DFT results

Compound & Symmetry & System & Theory & Calculated bandgap energy [eV] \\
\hline
MgZnNa4Si2Se8 & Amm2 & at 2 GPa & HSE12s & 2.38 \\
Na3PSe4 & Pmn21 & on the lattice of Ag3PSe4 & optB88-vdW & 1.24 \\